DFT results

Within HSE06@PBE, hexagonal GeSb4Te7 [P-3m1] (+0.5% biaxial strain in the (0001) plane) (remark: doubtful: the step to a band edge, which was taken from another method's bands, may not hold here) is found to have a theoretical smallest valence-to-conduction band gap at the same k-point of 0.224 eV. tetragonal indium monotelluride [I4/mcm, tetragonal] (+6.75% shear strain between [001] and [100]) was studied in r2SCAN, where its average nearest-neighbor distance equals 3.003 Å, its minimum first-shell coordination distance d_min of In equals 2.826 Å and its longest In bond length in the first coordination shell equals 3.758 Å.